Simulation summary

When an O atom (bonded to 1 In, 1 Ga and 1 Zn; 2.86 Å from the defect) at interstitial H (charge -1; as H on metal; nearest metals Zn at 1.7 Å, Ga at 1.7 Å, Zn at 2.7 Å, Ga at 3.2 Å and Ga at 3.2 Å) in amorphous InGaZnO4 is calculated with DFT (r2SCAN) (remark: not checked against measurements; a learned potential made the glass; usually not the lowest form at this charge; without the cell's charged background, about 0.2 eV higher per unit of positive charge; with the core hole its sign may differ), the initial-state ΔBE(O 1s) vs. the O mean in the defect-free film is -0.16 eV and the ΔE_B(O 1s, initial state) with respect to the same site in the defect-free cell is -0.15 eV.